## Mg2LiInS4 in I-42m
PBEsol results
ΔE_f: -1.19 eV/atom

## Mg3Ni2Cu in Cmmm
PBEsol results
remark: without LO-TO splitting
highest Γ-point phonon frequency: 307 cm⁻¹